* Rh(1,5-cyclooctadiene)* + O* → Rh* + cyclo[CH(O)CH2CH2CHCHCH2CH2CH]* on the Rh(100) surface, cod: 1,5-cyclooctadiene: RPBE//rev-vdW-DF2 (remark: the saddle is only one stage's, and another may be higher; DFT didn't follow the whole path) E_a relative to separately adsorbed reactants 2.56 eV